Compound	Symmetry	Method	Remark	Energy relative to the composition-weighted average of Al$_4$CO$_4$ and Ga$_4$CO$_4$ in their Cmc21 forms [meV/atom]
monoclinic AlGa$_3$CO$_4$	Cc, No. 9	r²SCAN+D4	doubtful: it includes the strain energy of another functional's geometry	4.696
triclinic ordered Al$_{1.5}$Ga$_{2.5}$CO$_4$	P1, No. 1	HISS	doubtful: it includes the strain energy of another functional's geometry	-3.603
Al7GaC2O8	Cm	r²SCAN+D4	doubtful: it includes the strain energy of another functional's geometry	1.383